Computed values

(010) Zn2SrBaO2S2 surface (space group #38), d_slab = 5.8 Å / r2SCAN meta-GGA / ionization potential: 4.94 eV
(11-20) ordered Si0.5Ge0.25Sn0.25 surface (space group #160), 6.1 Å layer with hydrogen surface passivation / DFT (PBEsol) / ionization potential: 4.72 eV
(11-20) ordered Mg0.5Zn0.5O surface (space group #156), d_slab = 8.2 Å / PBEsol+D3 / ionization potential: 5.49 eV
(001) MgC2 surface (space group #139), d_slab = 5.6 Å / HSE06@PBE / ionization potential: 7.74 eV
(11-20) ordered Mg0.5Cd0.5Se surface (space group #156), d_slab = 8.6 Å / DFT (PBEsol) / ionization potential: 6.11 eV
(110) PdTiSi surface (space group #216), d_slab = 8.2 Å / HSE03 (remark: doubtful: the step to a band edge, which was taken from another method's bands, may not hold here) / ionization potential: 4.17 eV
LiSbO3 (space group R-3), (11-20) surface, 10.4 Å film / r2SCAN+D3(BJ) / ionization potential: 7.64 eV
(010) SiO2 surface (space group #33), d_slab = 17.8 Å / r2SCAN meta-GGA / ionization potential: 8.26 eV [measured: SiO2 (amorphous): ionisation energy 9.4 eV]
(010) ZnCdSb3I surface (space group #9), d_slab = 15.0 Å / DFT (PBE) / ionization potential: 4.64 eV
KSbS2 (space group C2/c), (001) surface, 14.6 Å film / DFT (PBEsol) / ionization potential: 4.71 eV
MoO3-II (space group P21/m), sheet, 2 layers / DFT-LDA / ionization potential: 8.76 eV [measured: MoO3 (Pnma): ionisation energy 9.5 eV]
(001) monoclinic ZrO2 surface (space group #14), d_slab = 5.3 Å / HSE06@PBE / ionization potential: 8.26 eV
AlAs, (10-10) surface slab, approximately 14 Å thick / HSE06 hybrid DFT / ionization potential: 5.81 eV
(10-10) wurtzite MgTe surface, d_slab = 12.0 Å / WC / ionization potential: 5.85 eV
(110) NiTiSi surface (space group #216), d_slab = 3.9 Å / DFT (PBE) / ionization potential: 4.08 eV
(11-20) ordered ZnSe0.5Te0.5 surface (space group #160), d_slab = 8.3 Å / DFT (PBEsol) / ionization potential: 5.40 eV